Calculated properties

diamond-cubic Ge (Fd-3m), interstitial iron atom (Fe_i) by DD-RSH-CAM => distance from the Fe atom to its nearest neighbour, Ge (charge +2) 2.56 Å, distance from the Fe atom to its nearest neighbour, Ge (charge +1) 2.52 Å
rhombohedral GeTe, interstitial boron atom (B_i) by HSE06 (remark: a lower state may be missing; spin-orbit coupling matters here, and is left out; a charge may not be stable; this method missed its lab check) => transition level above valence band (-2/-3) 0.43 eV, transition level below conduction band (-2/-3) 0.29 eV
hcp Ru (P63/mmc), Ag on Ru's site next to a vacancy of Ru, in the lowest form on its migration path by PBEsol (remark: a rival form or path lies close; this method missed its lab check) => relaxation volume -1.2 Å³
AlN(0001) with 3/4 ML of F (1 ML = one per top-layer Al atom), Si atom (in Cl3Si; bonded to 3 Cl, and to F of the surface) of reacted SiCl4 (split into Cl3Si (on F) and Cl (on Al)), coverage 1.00 per nm² by HSE06 ΔSCF on r2SCAN+rVV10 geometries (remark: not checked against measurements; the slab has an unscreened polarization field; other products may be lower) => core-level Si 2p3/2 binding-energy shift (relative to Si bonded to 4 Cl in gaseous SiCl4) 0.79 eV
bare Cu(111) surface, Cl atom (bonded to 3 Cu of the surface) of reacted Al2Cl6 (split into Al2Cl5 (on Cu) and Cl (on Cu)), coverage 1.14 per nm² by r2SCAN on r2SCAN+rVV10 geometries (remark: other products may be lower) => Bader charge of Cl (ground state) -0.53 e, Bader charge of Cl (with the core hole, counting its charge) -0.02 e, adsorbate's gain of Bader electrons with the core hole (which overstates the charge transfer) 0.60
tungstenite (WS2) (P63/mmc), rhodium on the tungsten site (RhW) by HSE06 => distance from the Rh atom to its nearest neighbour, S (charge -2) 2.28 Å, displacement of the Rh atom from the lattice site (charge -2) 0.62 Å
β-Si3N4(0001) with 6.0 OH and 6.0 NH per nm², reaction O-H* + Ru(EtCp)(dmpd) → O-Ru(EtCp)* + Hdmpd (Ru(EtCp)(dmpd) = (2,4-dimethylpentadienyl)(ethylcyclopentadienyl)ruthenium), 1.50 nm² cell by r2SCAN+rVV10 (remark: this method missed its lab check on barriers; the slab has a lower form) => activation barrier (from the adsorbed state) 1.09 eV, transition-state energy (relative to the separated reactants) 0.08 eV
am-InGaZnO4, O atom (bonded to 1 In, 1 Ga and 2 Zn; to 1 In, 2 Ga and 1 Zn without the defect; 2.34 Å from the defect) at an O vacancy holding one H (charge -1; as H on metal; the missing O was bonded to 1 In, 1 Ga and 2 Zn; nearest metals Zn at 1.9 Å, Zn at 2.1 Å, In at 2.7 Å, Ga at 2.7 Å and Zn at 3.1 Å) by r2SCAN (remark: such values missed their lab check; a learned potential made the glass; metals trap two of the electrons, and in HSE06 such forms are almost never as stable as charge +1) => quadrupole coupling C_Q of ¹⁷O 3.44 MHz, field-gradient asymmetry η 0.68
gas-phase dissociative electron attachment e⁻ + Ga(CH2Ph)Cl2 → GaCl2 + CH2Ph⁻ by B2GP-PLYP-D3(BJ)//ωB97X-D3(BJ) (remark: not checked against measurements) => thermochemical threshold energy at 0 K 1.87 eV
reaction MoF6* + Si* → MoF5* + SiF* on Si-terminated hexagonal MoSi2(10-11) by optB88-vdW//rev-vdW-DF2 (remark: this method puts whole depositions too far uphill; the surface itself rearranges) => reaction energy (each species adsorbed separately) -0.87 eV
pristine Ir(111), reaction Ru(tmm)(CO)3 → C7H5O3Ru* + H* (by C-H scission; Ru(tmm)(CO)3 = tricarbonyl(trimethylenemethane)ruthenium), 1.02 nm² cell, gas at 10 Pa by transition-state theory on optB88-vdW//r2SCAN+rVV10 (remark: r2SCAN+rVV10 missed its lab check on sticking probabilities; the adsorbed molecule has a nearly broken bond; with estimated vibrations) => Arrhenius activation energy of the reaction from the adsorbed state (250 °C) 0.75 eV, log10 of the rate constant of the reaction from the adsorbed state in s⁻¹ (250 °C) 5.8
F atom loss from gaseous PbOF to form PbO by CCSD(T)//ωB97X-D3(BJ) (remark: not checked against measurements) => bond dissociation energy at 0 K 2.59 eV